{"compound": "amorphous phase of In-Ga-Zn-O with 5:1:6 cation stoichiometry", "system": "O atom (bonded to 2 In and 1 Ga; 2.87 Å from the defect) at an O vacancy holding two H (charge +2; as one H on metal and a hydroxyl; the missing O was bonded to 1 In, 1 Ga and 1 Zn; nearest metals Zn at 1.7 Å, Ga at 2.0 Å, In at 2.8 Å, Zn at 3.3 Å and Zn at 3.3 Å)", "method": "r2SCAN", "remark": "such values missed their lab check; a learned potential made the glass", "¹⁷O QCC (C_Q) [MHz]": 4.41, "quadrupolar asymmetry parameter ηQ": 0.37}
{"compound": "beryllium and hafnium co-doped AlN, hexagonal BN-like polymorph with planarity enforced, 16.7% and 16.7% of cation sites respectively", "system": "stress-free, one quasi-random Al32Be8Hf8N48 cell", "method": "HSE06 on r²SCAN+rVV10 geometries", "remark": "not checked against measurements", "valence-band-edge shift from the wurtzite phase, referenced to the anions [eV]": 1.18, "ΔCBM vs. wurtzite, anion alignment [eV]": -0.61}
{"compound": "bare m-HfO₂(1̄11) surface", "system": "ordered monolayer of the phosphonic acid C2H7O3P (R-PO(OH)2 → RPO3H* + H*, R = ethyl, H* on a surface anion), 2.29 molecules per nm², 1 per cell", "method": "r²SCAN+rVV10 on rev-vdW-DF2 geometries", "remark": "not checked against measurements; protons moved, so the layer isn't quite the equation's product", "average reaction energy per adsorbate (uncoated surface and gas as reference, negative = favourable) [eV]": -4.19}
{"compound": "N_O defect in a-Ga-Zn-O (Ga/Zn = 1/1)", "system": "at an O site originally bonded to Ga at 1.83 Å, Zn at 1.97 Å, Zn at 2.07 Å, Zn at 2.31 Å, Fermi level at the conduction band minimum, against ½N2 and ½O2", "method": "DD-PBE0", "remark": "a learned potential made the glass; not checked against measurements, and a related check on crystals missed; a single hole may be bound too weakly; one site in one model", "E_form, charge state 0 [eV]": 4.78}
{"compound": "substitutional hydrogen on an oxygen site, H_O, in amorphous indium gallium zinc oxide (In:Ga:Zn = 1:2:1)", "system": "charge 0, with H bonded to Ga at 1.64 Å, Ga at 1.83 Å, and 2.60 Å from the nearest O", "method": "r2SCAN", "remark": "a learned potential made the glass", "net Bader charge of H [e]": -0.46}
{"compound": "amorphous Al₂O₃ surface with 7.2 fluorine atoms per square nanometer", "system": "etch step HBr(g) → Br (on 1 Al) + H (on 1 O) (HBr splitting its H-Br bond, starting over Al and O), 1.11 nm² cell", "method": "transition-state theory on HSE06-D3(BJ)//r²SCAN+rVV10", "remark": "not checked against measurements; a lower path may exist; a surface atom is also pulled from its site; one patch of a glass that a learned potential made; the surface is metastable, as it has a lower form", "log10 of the rate of passage through the TS in s⁻¹ per free site from the gas-phase reactant at 1 Torr and 600 °C": 4.3, "log10(k/s⁻¹) for barrier crossing from the adsorbed state at 25 °C": 6.4, "log10(k/s⁻¹) for barrier crossing from the adsorbed state at 250 °C": 9.3, "log10(k/s⁻¹) for barrier crossing from the adsorbed state at 600 °C": 10.8}
{"compound": "yttrium–technetium neutral-atom pair in isolation", "system": "lowest electronic state found, relative to the separate atoms", "method": "scalar-relativistic ωB97M-V", "remark": "not checked against measurements", "V(r = 1.3 Å) [eV]": 40.13, "V(r = 1.4 Å) [eV]": 22.96, "V(r = 1.5 Å) [eV]": 12.28, "V(r = 1.6 Å) [eV]": 5.828, "V(r = 1.8 Å) [eV]": 0.152, "V(r = 2 Å) [eV]": -1.638}
{"compound": "Al(CH₃)₃Cl(a) → Al(CH₃)₃(a) + Cl(a) on the Cu(111) facet", "method": "harmonic transition-state theory on optB88-vdW//rev-vdW-DF2", "remark": "the same calculation in rev-vdW-DF2 missed its lab check on barriers; only an estimate, as no saddle converged", "log10 of the forward rate constant in s⁻¹ at 200 °C": 10.8, "log10 of the forward rate constant in s⁻¹ at 300 °C": 11.1, "log10 of the forward rate constant in s⁻¹ at 400 °C": 11.4, "base-10 logarithm of the per-site reverse rate constant in s⁻¹ at 300 °C and unit coverages": 10.3}